According to r2SCAN with HSE06 band edges, N on O's site in Zn2Ti3O8 in P4332 (site 8c at 0.39 0.39 0.39, in the growth that favours it most) (remark: further charges may be stable) has an E$_{form}$ (E$_F$ at midgap) of 2.19 eV.
At the r2SCAN with HSE06 band edges level, Si$_\text{S}$ in Ag1 La3 S7 Si1 in P6$_3$, #173 (site 6c at 0.09 0.26 0.52, in the growth that favours it most) (remark: further charges may be stable) shows an E$_{form}$ (E$_F$ at midgap) of 2.99 eV.
At the r2SCAN with HSE06 band edges level, V$_\text{Ba}$ in B1 Ba2 Br1 O3 in P$\bar{3}$m1, #164 (site 2d at 1/3 2/3 0.07, in the growth that favours it most) (remark: further charges may be stable) shows an E$_{form}$ (E$_F$ at midgap) of -0.23 eV.
At the r2SCAN+rVV10 with HSE06 band edges level, Lu on Tl's site in TlLuTe2 in R-3m (in the growth that favours it most) (remark: further charges may be stable) shows an E$_{form}$ (E$_F$ at midgap) of 1.94 eV.
At the r2SCAN with HSE06 band edges level, Hf on Y's site in Y3IrO6 in R-3 (in the growth that favours it most) (remark: further charges may be stable) shows an E$_{form}$ (E$_F$ at midgap) of 2.00 eV.
According to r2SCAN with HSE06 band edges, Ag$_\text{Ca}$ in Ag1 Ca1 P1 in P$\bar{6}$2m, #189 (in the growth that favours it most) has an E$_{form}$ (E$_F$ at midgap) of 0.78 eV.
According to r2SCAN+rVV10 with HSE06 band edges, Cl$_\text{Se}$ in Ge2 Se5 Sr2 in P2$_1$/c, #14 (site 4e at 0.32 0.51 0.29, in the growth that favours it most) (remark: further charges may be stable) has an E$_{form}$ (E$_F$ at midgap) of 0.24 eV.
At the r2SCAN+rVV10 with HSE06 band edges level, V$_\text{Ag}$ in Ag2 Al1 In1 Te4 in I$\bar{4}$, #82 (site 2c at 0 0.5 0.25, in the growth that favours it most) shows an E$_{form}$ (E$_F$ at midgap) of -0.06 eV.
At the r2SCAN with HSE06 band edges level, K$_\text{Cs}$ in Cs1 Li1 O4 S1 in Pnma, #62 (in the growth that favours it most) (remark: The perfect crystal gains by a distortion that a defect or a carrier set off in another calculation, so it is probably unstable at 0 K, and these numbers are for the undistorted form) shows an E$_{form}$ (E$_F$ at midgap) of 0.34 eV.
At the r2SCAN+rVV10 with HSE06 band edges level, V$_\text{Ba}$ in Ba1 Ca5 Te6 in C2/m, #12 (in the growth that favours it most) shows an E$_{form}$ (E$_F$ at midgap) of 0.60 eV.
According to r2SCAN with HSE06 band edges, interstitial O in Sr6Al7O16F in I-42d (in the growth that favours it most) has an E$_{form}$ (E$_F$ at midgap) of 1.81 eV.
According to r2SCAN with HSE06 band edges, F on S's site in Cu2ZnSiSe2S2 in C2 (in the growth that favours it most) has an E$_{form}$ (E$_F$ at midgap) of 1.83 eV.
According to r2SCAN with HSE06 band edges, P$_\text{i}$ in Ga1 In3 P4 in P$\bar{4}$3m, #215 (in the growth that favours it most) has an E$_{form}$ (E$_F$ at midgap) of 2.58 eV.
At the r2SCAN with HSE06 band edges level, Eu on La's site in LaMg2NbN4 in Pmn21 (in the growth that favours it most) shows an E$_{form}$ (E$_F$ at midgap) of 0.44 eV.
At the r2SCAN with HSE06 band edges level, V$_\text{Zn}$ in P2 S8 Zn3 in P$\bar{4}$n2, #118 (site 2a at 0 0 0, in the growth that favours it most) (remark: further charges may be stable) shows an E$_{form}$ (E$_F$ at midgap) of 0.00 eV.
According to r2SCAN with HSE06 band edges, S on O's site in MgSeO3 in Pnma (site 8d at 0.18 0.08 0.36, in the growth that favours it most) (remark: further charges may be stable) has an E$_{form}$ (E$_F$ at midgap) of 4.73 eV.